hexagonal GaN, interstitial Au atom (Auᵢ), +2 charge state, S = 1/2, symmetry close to Cs
functional: r²SCAN on HSE06 geometries
total gold spin population: 0.11 electrons
total gallium spin population: -0.01 electrons
total nitrogen spin population: 0.91 electrons

diamond cubic Si (Fd3̄m), Au–Ge defect pair (AuSi–GeSi), q = 0, S = 3/2, approximately C_3v symmetry
functional: DD-PBE0 on HSE06 geometries
remark: the ground state is unsure
total gold spin population: 0.50 electrons
total germanium spin population: 0.28 electrons
total silicon spin population: 2.23 electrons